{"formula": "amorphous SiO2 with 4.1 OH/nm²", "case": "reaction O-H* + HfCpCl3 → O-HfCl3* + CpH (HfCpCl3 = trichloro(cyclopentadienyl)hafnium) at a full inhibitor layer of bis(dimethylamino)dimethylsilane (bound by SiMe2(NMe2)2 + H* → SiC4H12N* + C2H7N; 2.1 per nm²), 1.45 nm² cell, gas at 10 Pa", "xc": "transition-state theory on optB88-vdW//r²SCAN+rVV10", "remark": "not checked against measurements; an unconfirmed saddle; one patch of a glass that a learned potential made; the separated products may be too high; the slab has a lower form; with estimated vibrations", "log10(net TOF / s⁻¹) at 150 °C, without competing reactions": -15.7, "log10(net TOF / s⁻¹) at 250 °C, without competing reactions": -13.2, "log10(net TOF / s⁻¹) at 350 °C, without competing reactions": -11.5}